Computed values

| crystal | theory | remark | result |
|---|---|---|---|
| the reaction MoF3* → MoF2* + F* on Si-terminated hexagonal MoSi2(10-11) | harmonic transition-state theory on r²SCAN+rVV10//rev-vdW-DF2 | the same calculation in rev-vdW-DF2 missed its lab check on barriers; the surface itself rearranges; a bond is so stretched that an adsorbate may be little more than its pieces; the saddle has no imaginary mode on a rigid slab; the barrier may be too low, as DFT didn't follow the whole path; the barrier may be far too high, as the path may not begin at the reactant's lowest pose; the path may not begin at the reactant's pose | log10 k_fwd (s⁻¹) at 200 °C 2.9; log10 k_fwd (s⁻¹) at 300 °C 4.6; log10 k_fwd (s⁻¹) at 400 °C 5.8 |
| cyclo[C(CH2CH2)CH(O)CHCHCHCH]* → cyclo[C(CHCH2)CH(O)CHCHCHCH]* + H* on Ru(10-15) | harmonic transition-state theory on optB88-vdW//rev-vdW-DF2 | the same calculation in rev-vdW-DF2 missed its lab check on barriers | log10 k_fwd (s⁻¹) at 200 °C 9.4; log10 k_fwd (s⁻¹) at 300 °C 10.0; log10 k_fwd (s⁻¹) at 400 °C 10.4; log10 kb (s⁻¹ per site, unit coverages) at 300 °C 3.5 |